Calculated properties

RPBE on rescaled r²SCAN geometries gives a free-standing 0.59 nm thick (001) film of TaAs (I41md) (4 atomic layers, unlike faces with the top one Ta-terminated, with 8.4 N atoms/nm² adsorbed in an ordered layer on the top face) (remark: not checked against measurements) a nitrogen adsorption energy ΔE_ads per adatom (referenced to ½ N₂, negative if favorable, without zero-point correction) of -1.11 eV.
PBEsol on rescaled r²SCAN geometries predicts that a freestanding 1.06-nm-thick (100)-oriented thin film of TiN (No. 225) (thickness: 5 atomic layers, adsorbate: N (ordered, top side only), coverage: 5.6 atoms/nm²) (remark: not checked against measurements) has a nitrogen adsorption energy ΔE_ads per adatom (referenced to ½ N₂, negative if favorable, without zero-point correction) of 1.11 eV.